dirubidium chromium tetrachloride (space group I4/mmm), (100) face, slab thickness = 5.0 Å by PBEsol => ionization energy 3.80 eV
Sn3Ge3Si8 (space group R3m), neutral Ge vacancy (site 2 of 3), 42-atom cell by HSE06 => computed gap between filled and empty levels 0.000 eV
ordered In₀.₅Ga₀.₁₂₅Al₀.₃₇₅P (space group Pm), Va_Al× (site 1 of 3), 32-atom supercell by HSE06 => computed gap between filled and empty levels 0.000 eV
Ba₄SrSn₃O₁₂ (space group Im-3m), Va_O× (next to 1 Sn), 40-atom supercell, referenced to the pure elements by PBEsol => formation energy -0.22 eV
CaMn2SnO6 (space group R3), Ga substituting for Sn, 1 in 4 by MS-PBEl => net spin moment of the cell 31 μB, largest spin moment on one atom 4.131 μB
Mg8SiGe3O16 (space group Pm) by r²SCAN => computed band gap 4.51 eV
Zr5Pb3Te (space group P63/mcm), Ta substituting for Zr (8-fold site), 1 in 20 by SOGGA11 (remark: doubtful: it includes the strain energy of another functional's geometry) => substitution energy 1.50 eV
NaGeP (space group P6₃mc), (10-10) face, slab thickness = 12.5 Å by PBEsol => electron affinity 3.75 eV
YMoN3 (space group P21/m), (110) surface, 8.9 Å film by LDA => electron affinity 4.39 eV
H₄FeO₂Br₂ (space group C2/m) by PBEsol+DMFT => largest lasting moment of a d shell in the paramagnet 3.870 μB, largest instantaneous moment of a d shell 3.887 μB
Ca3Al2O6 (space group I4/mmm), S substituting for O (next to 1 Al), 1 in 30 by r²SCAN (remark: doubtful) => substitution energy 3.32 eV
ordered In₀.₆Al₀.₄P₀.₂As₀.₈ (space group Imm2), (100) face, slab thickness = 6.2 Å by r²SCAN => computed smallest direct gap 0.963 eV
AlB2-type titanium diboride (space group P6/mmm) by HSE06 => density of states within about 0.4 eV of the Fermi level 0.110 states/eV per atom
Mg₂ScSn (space group P4/mmm), Sc_Sn×, 32-atom supercell, referenced to the pure elements by r²SCAN => formation energy 2.64 eV
cadmium germanium diphosphide chalcopyrite, Re_Cd, 1 out of 10 by HSE06 (remark: doubtful: it includes the strain energy of another functional's geometry) => substitution energy 2.21 eV
anatase (titanium(IV) oxide), Nb_Ti, biaxial ε∥ = -1% on (001), 10% Nb by PBEsol => computed widest gap near the Fermi level 2.378 eV, computed gap between filled and empty levels 0.000 eV; vs experiment: undoped TiO2 (anatase, I41/amd): band gap = 3.29 eV
Rb₂AuCuTe₂ (space group C2/m), (010) face, slab thickness = 8.1 Å by HSE06 => computed band gap 0.83 eV
SrMgInAl₂ (space group Imm2), Ba_Sr, 1 out of 9 by rev-vdW-DF2 => density of states within about 0.4 eV of the Fermi level 0.290 states/eV per atom
CdBiO₃ (space group R3) by SevenNet-l3i5 (machine-learned potential) => shear modulus (Hill average) 30.42 GPa, Young's modulus (Hill average) 82.39 GPa, elastic constant C11 166.7 GPa, elastic constant C12 99.12 GPa, elastic constant C13 63.41 GPa, elastic constant C33 105.2 GPa
chalcopyrite silver gallium disulfide (space group I-42d), Au_Ag, 1 out of 8 by PBEsol => substitution energy 0.60 eV
RbMgBO₃ (space group P2₁3), Va_O×, 24-atom supercell by DD-RSH-CAM => computed widest gap near the Fermi level 5.675 eV, computed gap between filled and empty levels 5.675 eV
LuZrCoNiAl (space group Pmm2) by PBEsol => formation energy -0.49 eV/atom
orthorhombic perovskite neodymium scandium oxide by MACE-MPA-0 (machine-learned potential) => formation energy -3.64 eV/atom
Al₇PAs₆ (space group R3m), Va_As× (site 6 of 6), 42-atom supercell by HSE03 => computed gap between filled and empty levels 0.000 eV, net spin moment of the cell 1 μB, largest spin moment on one atom 0.072 μB